DFT results

| formula | space group | case | method | remark | result |
|---|---|---|---|---|---|
| La2Pd2SiAs | P-6m2, #187 | at 2 GPa | r2SCAN meta-GGA | - | near-Fermi-level density of states (DOS, window half-width ≈ 0.2 eV) 0.509 states/eV per atom |
| HfNi5Al4 | P4/mmm, #123 | - | r2SCAN meta-GGA | - | near-Fermi-level density of states (DOS, window half-width ≈ 0.2 eV) 0.575 states/eV per atom |
| Zr2Ni2Sn | Cmmm, #65 | - | rev-vdW-DF2 | - | near-Fermi-level density of states (DOS, window half-width ≈ 0.2 eV) 0.650 states/eV per atom |
| Pt7Ni2 | P-31m, #162 | +1.6% biaxial strain in the (11-20) plane | EV93 | - | near-Fermi-level density of states (DOS, window half-width ≈ 0.2 eV) 1.428 states/eV per atom; spin polarisation of the electronic states near the Fermi level -47.73 %; largest single-site spin moment (m_max) 1.009 Bohr magnetons |
| vanadium diboride | R-3m, #166 | - | WC | - | near-Fermi-level density of states (DOS, window half-width ≈ 0.2 eV) 0.514 states/eV per atom; Fermi-surface average of vF 4.115 10⁵ m/s |
| LaAu2Sn2 | I4/mmm, #139 | on the lattice of LaAu2Ge2 | HSEsol | - | near-Fermi-level density of states (DOS, window half-width ≈ 0.2 eV) 0.203 states/eV per atom |
| YRuRh2C | P4/mmm, #123 | - | r2SCAN meta-GGA | - | near-Fermi-level density of states (DOS, window half-width ≈ 0.2 eV) 0.628 states/eV per atom |
| VRh3 | Pm-3m, #221 | +2.4% uniaxial strain along [001], other dimensions held | DFT-LDA | - | near-Fermi-level density of states (DOS, window half-width ≈ 0.2 eV) 0.610 states/eV per atom; Fermi-surface average of vF 4.801 10⁵ m/s; E(ε) − E(0) 11.09 meV per atom; longitudinal stress in uniaxial tension (+) or compression (−) 10.94 GPa |
| Nb5Cr | Cmmm, #65 | at 5 GPa | DFT (PBEsol) | - | near-Fermi-level density of states (DOS, window half-width ≈ 0.2 eV) 1.240 states/eV per atom |
| Mo3W5 | C2, #5 | - | r2SCAN meta-GGA | - | near-Fermi-level density of states (DOS, window half-width ≈ 0.2 eV) 0.466 states/eV per atom |
| LiLaAg2 | R-3m, #166 | - | DFT-LDA | - | near-Fermi-level density of states (DOS, window half-width ≈ 0.2 eV) 0.682 states/eV per atom; Fermi-surface average of vF 4.382 10⁵ m/s |
| AgAl7 | C2/m, #12 | - | AM05 | - | near-Fermi-level density of states (DOS, window half-width ≈ 0.2 eV) 0.379 states/eV per atom |
| TiHf2B6 | P6/mmm, #191 | on the lattice of ScHf2B6 | WC | - | near-Fermi-level density of states (DOS, window half-width ≈ 0.2 eV) 0.121 states/eV per atom |
| NbRu3 | I4/mmm | on the lattice of NbAl3 | MS-B86bl | - | near-Fermi-level density of states (DOS, window half-width ≈ 0.2 eV) 1.254 states/eV per atom; Fermi-surface average of vF 3.775 10⁵ m/s |
| Hf2TiAl | Fm-3m, #225 | - | HSE06 hybrid DFT | - | near-Fermi-level density of states (DOS, window half-width ≈ 0.2 eV) 0.591 states/eV per atom; spin polarisation of the electronic states near the Fermi level -52.77 %; largest single-site spin moment (m_max) 1.825 Bohr magnetons |
| Hf2TaNbGe2 | Immm, #71 | +3% shear strain between [001] and [010] | BEEF-vdW | - | near-Fermi-level density of states (DOS, window half-width ≈ 0.2 eV) 0.467 states/eV per atom; E(ε) − E(0) 3.921 meV per atom; tangential stress 2.243 GPa |
| Mg3Sc2Fe | P4/mmm | - | DFT (PBEsol) | - | near-Fermi-level density of states (DOS, window half-width ≈ 0.2 eV) 0.470 states/eV per atom |
| La3AgN3 | P4/mmm, #123 | - | r²SCAN+SOC | - | near-Fermi-level density of states (DOS, window half-width ≈ 0.2 eV) 0.300 states/eV per atom |
| WZrS2Se2 | P3m1, #156 | +1.6% biaxial strain in the (0001) plane, other dimensions held | r²SCAN+rVV10 | - | near-Fermi-level density of states (DOS, window half-width ≈ 0.2 eV) 0.310 states/eV per atom; E(ε) − E(0) 7.494 meV per atom; avg. in-plane stress (+ = tension) 3.366 GPa |
| SrCaZnGa | Amm2 | - | HISS | - | near-Fermi-level density of states (DOS, window half-width ≈ 0.2 eV) 0.559 states/eV per atom; Fermi-surface average of vF 4.901 10⁵ m/s |
| BaMgZn2Al2 | P-3m1, #164 | - | HSE06 hybrid DFT | - | near-Fermi-level density of states (DOS, window half-width ≈ 0.2 eV) 0.411 states/eV per atom |
| MgCuPd2 | P4/mmm | on the lattice of MgPtPd2 | r2SCAN meta-GGA | - | near-Fermi-level density of states (DOS, window half-width ≈ 0.2 eV) 0.390 states/eV per atom; Fermi-surface average of vF 6.933 10⁵ m/s |
| BaAuInGa2 | Imm2, #44 | - | r2SCAN meta-GGA | - | near-Fermi-level density of states (DOS, window half-width ≈ 0.2 eV) 0.376 states/eV per atom; intraband plasma frequency ωp (isotropic average) 5.262 eV; ⟨ρλ⟩ (orientational average) 14.74 10⁻¹⁶ Ω m² |
| Zr3MoCN3 | Amm2, #38 | - | HSE06 hybrid DFT | doubtful: the k-mesh, or the interpolation on it, may be too coarse | near-Fermi-level density of states (DOS, window half-width ≈ 0.2 eV) 0.244 states/eV per atom |
| LaCo2Ga2B | P4/mmm, #123 | - | optB88-vdW | - | near-Fermi-level density of states (DOS, window half-width ≈ 0.2 eV) 0.612 states/eV per atom; spin polarisation of the electronic states near the Fermi level 16.90 %; largest single-site spin moment (m_max) 0.609 Bohr magnetons |
| Ta3Sc2Zn | P4/mmm, #123 | - | DFT-LDA | - | near-Fermi-level density of states (DOS, window half-width ≈ 0.2 eV) 0.957 states/eV per atom |
| Ta3Ru | Fm-3m, #225 | - | HSE06 hybrid DFT | - | near-Fermi-level density of states (DOS, window half-width ≈ 0.2 eV) 0.470 states/eV per atom; Fermi-surface average of vF 5.795 10⁵ m/s |
| Mo3Rh2Ni | P-6m2, #187 | - | HSE06 hybrid DFT | - | near-Fermi-level density of states (DOS, window half-width ≈ 0.2 eV) 0.705 states/eV per atom |
| MgYZn2Ga | I-4m2, #119 | - | DFT (PBEsol) | - | near-Fermi-level density of states (DOS, window half-width ≈ 0.2 eV) 0.459 states/eV per atom |
| AgInSe2 | R-3m | +1.5% biaxial strain in the (11-20) plane | r2SCAN meta-GGA | - | near-Fermi-level density of states (DOS, window half-width ≈ 0.2 eV) 0.195 states/eV per atom; Fermi-surface average of vF 3.263 10⁵ m/s; E(ε) − E(0) 3.213 meV per atom; avg. in-plane stress (+ = tension) 1.484 GPa |
| ZnCo2Ga | Fm-3m, #225 | - | WC | - | near-Fermi-level density of states (DOS, window half-width ≈ 0.2 eV) 0.580 states/eV per atom; Fermi-surface average of vF 3.659 10⁵ m/s |
| NbSnS2Se2 | P-3m1 | +2.4% biaxial strain in the (0001) plane | HSE06+D3(BJ) | - | near-Fermi-level density of states (DOS, window half-width ≈ 0.2 eV) 0.312 states/eV per atom; E(ε) − E(0) 13.10 meV per atom; avg. in-plane stress (+ = tension) 4.032 GPa |